First-principles data

1. F2 on Ru(0001) precovered with 0.25 ML O in hcp sites, (2×2) cell, coverage 0.99 per nm², reacted: split into 2 × F (on Ru), 1 F-F bond opened: vdW-DF2 shortest F_ads–Ru_surf bond distance 1.97 Å